Simulation summary

## KCaBi [P4/nmm]
optB88-vdW results
remark: without LO-TO splitting
highest optical phonon frequency at Γ: 188 cm-1

## tetragonal ScRuBi2O6 [P4/mmm]
MACE-MPA-0 (machine-learned potential) results
remark: without LO-TO splitting
highest optical phonon frequency at Γ: 727 cm-1

## V5S6 [P-31c]
PET-OMat-S (machine-learned potential) results
remark: without LO-TO splitting
highest optical phonon frequency at Γ: 379 cm-1

## Pd$_{3}$CoPtNi$_{5}$ [Pm]
EAM (force field) results
remark: without LO-TO splitting
highest optical phonon frequency at Γ: 271 cm-1

## SrPtPb [P-6m2]
MACE-MPA-0 (machine-learned potential) results
remark: without LO-TO splitting
highest optical phonon frequency at Γ: 127 cm-1

## IrNiFe$_{2}$Ag$_{3}$ [Cm]
SevenNet-l3i5 (machine-learned potential) results
remark: without LO-TO splitting
highest optical phonon frequency at Γ: 280 cm-1

## Fe$_{5}$Ni$_{2}$ [C2/m]
MACE-MPA-0 (machine-learned potential) results
remark: without LO-TO splitting
highest optical phonon frequency at Γ: 256 cm-1

## SrSb$_{4}$O$_{6}$Br$_{2}$ [I4/mmm]
rVV10 results
remark: without LO-TO splitting
highest optical phonon frequency at Γ: 472 cm-1

## Nb$_{6}$Cu$_{7}$ [R$\bar{3}$m]
PBEsol results
remark: without LO-TO splitting
highest optical phonon frequency at Γ: 316 cm-1

## ordered Ga$_{0.6}$Al$_{0.4}$P$_{0.8}$Sb$_{0.2}$ [R3m]
SevenNet-0 (machine-learned potential) results
remark: without LO-TO splitting
highest optical phonon frequency at Γ: 404 cm-1

## RbNCO [R3m], cell parameters taken from KNCO
PET-MAD-S 1.6 (machine-learned potential) results
remark: without LO-TO splitting
highest optical phonon frequency at Γ: 2210 cm-1

## Cd$_{5}$BeS$_{5}$Se [Cm]
PET-OMat-S+D3(BJ) (machine-learned potential) results
remark: without LO-TO splitting
highest optical phonon frequency at Γ: 519 cm-1

## KBrF$_{2}$ [R$\bar{3}$m]
PBEsol results
remark: without LO-TO splitting
highest optical phonon frequency at Γ: 461 cm-1

## Nb$_{8}$Mo [I4/mmm]
GFN1-xTB (tight binding) results
remark: without LO-TO splitting
highest optical phonon frequency at Γ: 172 cm-1

## TiMoCN [P4/mmm]
PET-OMAD-S (machine-learned potential) results
remark: without LO-TO splitting
highest optical phonon frequency at Γ: 619 cm-1

## GdY3Lu4O12 [Pm]
SevenNet-0 (machine-learned potential) results
remark: without LO-TO splitting
highest optical phonon frequency at Γ: 640 cm-1

## TaPtSi [Cmcm]
PBEsol results
remark: without LO-TO splitting
highest optical phonon frequency at Γ: 412 cm-1

## Mn$_{2}$B$_{3}$ [Cmcm], ferromagnetic order
PBEsol results
remark: without LO-TO splitting
highest optical phonon frequency at Γ: 944 cm-1

## TaRh [Cmmm]
PBEsol results
remark: without LO-TO splitting
highest optical phonon frequency at Γ: 216 cm-1

## TiRuNi$_{2}$Ge$_{2}$ [P4mm]
HSE12s results
remark: without LO-TO splitting
highest optical phonon frequency at Γ: 330 cm-1

## Ag$_{2}$Cu$_{5}$ [R$\bar{3}$m]
PBEsol results
remark: without LO-TO splitting
highest optical phonon frequency at Γ: 256 cm-1

## MoMnRuZn [F$\bar{4}$3m]
MACE-MPA-0 (machine-learned potential) results
remark: without LO-TO splitting
highest optical phonon frequency at Γ: 213 cm-1

## Ti$_{3}$RuPt$_{2}$Si$_{3}$ [P3m1]
MACE-MPA-0 (machine-learned potential) results
remark: without LO-TO splitting
highest optical phonon frequency at Γ: 285 cm-1

## Au$_{6}$Sn$_{5}$ [C2/m]
MACE-MPA-0 (machine-learned potential) results
remark: without LO-TO splitting
highest optical phonon frequency at Γ: 139 cm-1

## As$_{2}$O$_{2}$Te [I4/mmm]
r2SCAN results
remark: without LO-TO splitting
highest optical phonon frequency at Γ: 381 cm-1

## ordered AlP$_{0.5}$As$_{0.5}$ [Pmn2$_{1}$], under uniaxial strain of -2.4% in the [010] direction
PBEsol results
remark: without LO-TO splitting
highest optical phonon frequency at Γ: 447 cm-1

## Rh$_{7}$Co [Fm$\bar{3}$m]
PET-OMat-S (machine-learned potential) results
remark: not the ground state; without LO-TO splitting
highest optical phonon frequency at Γ: 246 cm-1

## Ti5Se6Te4 [P-3m1]
rVV10 results
remark: without LO-TO splitting
highest optical phonon frequency at Γ: 287 cm-1

## ReCo$_{3}$ [P6$_{3}$/mmc]
SevenNet-0 (machine-learned potential) results
remark: without LO-TO splitting
highest optical phonon frequency at Γ: 270 cm-1

## Ta5Pd2 [I4/mmm]
PET-MAD-S 1.6 (machine-learned potential) results
remark: without LO-TO splitting
highest optical phonon frequency at Γ: 174 cm-1

## SrAl$_{2}$PtO$_{6}$ [R$\bar{3}$]
MACE-MPA-0 (machine-learned potential) results
remark: without LO-TO splitting
highest optical phonon frequency at Γ: 603 cm-1

## AgAuCdSiSe$_{4}$ [I$\bar{4}$]
r2SCAN results
remark: without LO-TO splitting
highest optical phonon frequency at Γ: 397 cm-1